optB88-vdW//r²SCAN+rVV10 gives the reaction [CHO2]* + MoCl5 → Cl* + [CHO2]MoCl4* at a full inhibitor layer of HCOOH (bound by HCOOH → CHO2* + ½ H2; 7.2 per nm²) on clean (110) facet of Mo (1.54 nm² periodic slab model) (remark: not checked against measurements) a reaction energy (from the separated reactants to the adsorbed products) of -0.89 eV.

RPBE//rev-vdW-DF2 predicts that the surface reaction Ru(CH₃NC(CH₃)NCH₂)_ads → Ru_ads + CH₃NC(CH₃)NCH₂_ads on Ru(10-15) (remark: this method puts whole depositions too far uphill) has a reaction energy (each species adsorbed separately) of 0.15 eV.